Simulation summary

Compound  Symmetry  Case  Method  Remark  Result
rhombohedral lanthanum aluminium oxide  -  complex formed by a Mg atom occupying an Al lattice site and a F atom occupying an O lattice site, ground-state structure at each charge state q  HSEsol  rough, as the host's stress is far from linear; not checked against measurements  ΔV$_{rel}$ (q = +2, E$_{F}$ = E$_{V}$) 8.6 Å^3; relaxation volume for q = +2, E$_{F}$ at the CBM 5.1 Å^3
zinc-blende aluminium arsenide  -  Ge interstitial defect, ground-state configuration along the migration path  r²SCAN  not checked against measurements  ΔV$_{rel}$ (q = +2, E$_{F}$ = E$_{V}$) 15.9 Å^3; relaxation volume for q = +2, E$_{F}$ at the CBM 9.6 Å^3
zinc-blende indium monophosphide  No. 216  Ir atom occupying an In lattice site, ground-state structure at each charge state q  r²SCAN  -  ΔV$_{rel}$ (q = +1, E$_{F}$ = E$_{V}$) -14.9 Å^3; relaxation volume for q = +1, E$_{F}$ at the CBM -1.2 Å^3; minimum dE_f/dε over defect orientations for biaxial tensile strain in the (001) plane, q = +1, E$_{F}$ at the VBM 25 meV/%; maximum dE_f/dε over defect orientations for biaxial tensile strain in the (001) plane, q = +1, E$_{F}$ at the VBM 74 meV/%; strain derivative of the defect formation energy for uniaxial stress along [110] (tensile strain positive), charge state +1, E$_{F}$ at the VBM, minimum over defect orientations -15 meV/%; maximum strain derivative of the defect formation energy over orientations, uniaxial tension along [110], charge state +1, Fermi level at the VBM 40 meV/%
ZnTe  F-43m  Ti on Zn's site, in its lowest form at each charge  r²SCAN  not checked against measurements  ΔV$_{rel}$ (q = +1, E$_{F}$ = E$_{V}$) 12.8 Å^3; relaxation volume for q = +1, E$_{F}$ at the CBM 28.9 Å^3; minimum dE_f/dε over defect orientations for biaxial tensile strain in the (001) plane, q = +1, E$_{F}$ at the VBM -42 meV/%; maximum dE_f/dε over defect orientations for biaxial tensile strain in the (001) plane, q = +1, E$_{F}$ at the VBM -25 meV/%; strain derivative of the defect formation energy for uniaxial stress along [110] (tensile strain positive), charge state +1, E$_{F}$ at the VBM, minimum over defect orientations -21 meV/%; maximum strain derivative of the defect formation energy over orientations, uniaxial tension along [110], charge state +1, Fermi level at the VBM -12 meV/%
zinc-blende gallium monoarsenide  -  complex formed by antisite Ga on the As sublattice and a Cu atom occupying a Ga lattice site, ground-state structure at each charge state q  HSE06  -  ΔV$_{rel}$ (q = -2, E$_{F}$ = E$_{V}$) 2.1 Å^3; relaxation volume for q = -2, E$_{F}$ at the CBM -35.4 Å^3; biaxial strain coefficient of the formation energy ((001) plane, tensile strain positive) in charge state -2, Fermi energy at the valence-band maximum -11 meV/%; strain derivative of the defect formation energy for uniaxial stress along [110] (tensile strain positive), charge state -2, E$_{F}$ at the VBM, minimum over defect orientations -48 meV/%; maximum strain derivative of the defect formation energy over orientations, uniaxial tension along [110], charge state -2, Fermi level at the VBM 37 meV/%
cubic boron monoarsenide  -  complex formed by a B-site vacancy and a Ge atom occupying a B lattice site, ground-state configuration along the migration path  HSE06  not checked against measurements  ΔV$_{rel}$ (q = -2, E$_{F}$ = E$_{V}$) 13.4 Å^3; relaxation volume for q = -2, E$_{F}$ at the CBM 15.5 Å^3
Si2N2O  Cmc21  Al on Si's site next to O on N's site, in its lowest form at each charge  HSE06  not checked against measurements  ΔV$_{rel}$ (q = +1, E$_{F}$ = E$_{V}$) 1.6 Å^3; relaxation volume for q = +1, E$_{F}$ at the CBM 10.9 Å^3
wurtzite GaN  P63mc  Si on Ga's site next to interstitial N, in its lowest form at each charge  HSE06  not checked against measurements  ΔV$_{rel}$ (q = +1, E$_{F}$ = E$_{V}$) 7.2 Å^3; relaxation volume for q = +1, E$_{F}$ at the CBM 13.3 Å^3; biaxial strain coefficient of the formation energy ((001) plane, tensile strain positive) in charge state +1, Fermi energy at the valence-band maximum -112 meV/%; strain derivative of the defect formation energy for uniaxial stress along [100] (tensile strain positive), charge state +1, E$_{F}$ at the VBM, minimum over defect orientations -63 meV/%; maximum strain derivative of the defect formation energy over orientations, uniaxial tension along [100], charge state +1, Fermi level at the VBM 13 meV/%
cubic scandium sesquioxide  No. 206  K interstitial defect, ground-state configuration along the migration path  PBEsol  a rival form or path lies close; not checked against measurements  ΔV$_{rel}$ (q = +1, E$_{F}$ = E$_{V}$) 16.2 Å^3; relaxation volume for q = +1, E$_{F}$ at the CBM 17.2 Å^3
4H-carborundum  -  complex formed by a Ti atom occupying a Si lattice site and a F atom occupying a C lattice site, ground-state structure at each charge state q  HSE06  not checked against measurements  ΔV$_{rel}$ (q = +1, E$_{F}$ = E$_{V}$) 7.2 Å^3; relaxation volume for q = +1, E$_{F}$ at the CBM 7.6 Å^3; biaxial strain coefficient of the formation energy ((001) plane, tensile strain positive) in charge state +1, Fermi energy at the valence-band maximum -202 meV/%; strain derivative of the defect formation energy for uniaxial stress along [100] (tensile strain positive), charge state +1, E$_{F}$ at the VBM, minimum over defect orientations -94 meV/%; maximum strain derivative of the defect formation energy over orientations, uniaxial tension along [100], charge state +1, Fermi level at the VBM -51 meV/%
polar orthorhombic hafnium(IV) oxide  No. 29  complex formed by a Sc atom occupying a Hf lattice site and a N atom occupying an O lattice site, ground-state structure at each charge state q  r²SCAN  not checked against measurements  ΔV$_{rel}$ (q = +3, E$_{F}$ = E$_{V}$) 7.1 Å^3; relaxation volume for q = +3, E$_{F}$ at the CBM 12.4 Å^3
theta-aluminum(III) oxide  -  complex formed by a Ga atom occupying an Al lattice site and a F atom occupying an O lattice site, ground-state structure at each charge state q  r²SCAN  not checked against measurements  ΔV$_{rel}$ (q = -1, E$_{F}$ = E$_{V}$) 7.3 Å^3; relaxation volume for q = -1, E$_{F}$ at the CBM 0.1 Å^3; biaxial strain coefficient of the formation energy ((001) plane, tensile strain positive) in charge state -1, Fermi energy at the valence-band maximum -137 meV/%; linear coefficient of E$_{f}$(ε) for uniaxial stress in the [100] direction, ε > 0 in tension, charge state -1, ε$_{F}$ at the VBM -37 meV/%
alpha-quartz germanium(IV) oxide  No. 152  Ag interstitial defect, ground-state configuration along the migration path  HSE06  not checked against measurements  ΔV$_{rel}$ (q = +1, E$_{F}$ = E$_{V}$) 16.0 Å^3; relaxation volume for q = +1, E$_{F}$ at the CBM 25.0 Å^3
WC-type tantalum(III) nitride  -  complex formed by a N-site vacancy and an As atom occupying a N lattice site, ground-state configuration along the migration path  RPBE  a rival form or path lies close; a doubtful electronic state; not checked against measurements  relaxation volume 14.5 Å^3
β-trisilicon tetranitride  -  complex formed by a Ge atom occupying a Si lattice site and a B atom occupying a Si lattice site, ground-state structure at each charge state q  HSE06  not checked against measurements  ΔV$_{rel}$ (q = -1, E$_{F}$ = E$_{V}$) -3.1 Å^3; relaxation volume for q = -1, E$_{F}$ at the CBM -5.3 Å^3; biaxial strain coefficient of the formation energy ((001) plane, tensile strain positive) in charge state -1, Fermi energy at the valence-band maximum 85 meV/%; strain derivative of the defect formation energy for uniaxial stress along [100] (tensile strain positive), charge state -1, E$_{F}$ at the VBM, minimum over defect orientations 19 meV/%; maximum strain derivative of the defect formation energy over orientations, uniaxial tension along [100], charge state -1, Fermi level at the VBM 32 meV/%
wurtzite AlN  P63mc  Hf on Al's site next to Sc on Al's site, in its lowest form at each charge  HSE06  not checked against measurements  ΔV$_{rel}$ (q = +1, E$_{F}$ = E$_{V}$) 14.7 Å^3; relaxation volume for q = +1, E$_{F}$ at the CBM 21.7 Å^3; biaxial strain coefficient of the formation energy ((001) plane, tensile strain positive) in charge state +1, Fermi energy at the valence-band maximum -304 meV/%; strain derivative of the defect formation energy for uniaxial stress along [100] (tensile strain positive), charge state +1, E$_{F}$ at the VBM, minimum over defect orientations -112 meV/%; maximum strain derivative of the defect formation energy over orientations, uniaxial tension along [100], charge state +1, Fermi level at the VBM -106 meV/%